## quicklime(001) slab, t_film = 4.8 Å
LDA results
surface energy γ: 0.87 J m-2
measured: CaO (Fm-3m): mean surface energy = 1.31 J/m² (296 K, total surface energy, heat of solution)